Simulation summary

1. Ga8In2Zn (P4/mmm): r²SCAN Re(ε) at 633 nm -38, imaginary relative permittivity (2nk) at 633 nm 23
2. Cr2PdSe4 (Fd-3m): r²SCAN Re(ε) at 633 nm 7.1, imaginary relative permittivity (2nk) at 633 nm 7.3
3. AgLaCaGe (F-43m): r²SCAN Re(ε) at 633 nm 6.5, imaginary relative permittivity (2nk) at 633 nm 15
4. Sr2PtGa3 (P-6m2): r²SCAN Re(ε) at 633 nm 3.1, imaginary relative permittivity (2nk) at 633 nm 16
5. Sn4PdNi3Sr2 (P-4m2): r²SCAN Re(ε) at 633 nm -6.3, imaginary relative permittivity (2nk) at 633 nm 10
6. SnCuAg2Se3S (Cm): r2SCAN+rVV10 Re(ε) at 633 nm 4.7, imaginary relative permittivity (2nk) at 633 nm 5.6
7. Sn6P2TeSe3 (C2/m): r2SCAN+rVV10 Re(ε) at 633 nm 6.6, imaginary relative permittivity (2nk) at 633 nm 58
8. HfAg2Na2Te4 (C2/m): r2SCAN+rVV10 Re(ε) at 633 nm 12, imaginary relative permittivity (2nk) at 633 nm 9.8
9. RuPtAl2 (P4/mmm): r²SCAN Re(ε) at 633 nm 4.7, imaginary relative permittivity (2nk) at 633 nm 19
10. Cu5PdBaP2 (P4/mmm): r²SCAN Re(ε) at 633 nm 1.5, imaginary relative permittivity (2nk) at 633 nm 15
11. Ni2Mg3La4 (P2/m): r²SCAN Re(ε) at 633 nm -5.2, imaginary relative permittivity (2nk) at 633 nm 19
12. Ga2Pt3PdLa2 (P3m1): r²SCAN Re(ε) at 633 nm -2.6, imaginary relative permittivity (2nk) at 633 nm 9.0
13. Ga2Au4Ba3 (C2/m): r²SCAN Re(ε) at 633 nm -8.5, imaginary relative permittivity (2nk) at 633 nm 11
14. Sn4InBa (Immm): r²SCAN Re(ε) at 633 nm -12, imaginary relative permittivity (2nk) at 633 nm 25
15. ZnNiLa4 (F-43m): r²SCAN Re(ε) at 633 nm -15, imaginary relative permittivity (2nk) at 633 nm 22
16. HgCs2OH (P2_1/m): r2SCAN+rVV10 Re(ε) at 633 nm 0.82, imaginary relative permittivity (2nk) at 633 nm 1.2